the (111) orthorhombic BaLaCuThS5 surface in Fmmm was studied in r2SCAN meta-GGA (remark: may be polar), where its specific surface energy equals 0.76 J m-2. cubic Sc2Fe3Co in P4332 was studied in r2SCAN meta-GGA, where its magnetization M equals 1.12 μB/atom.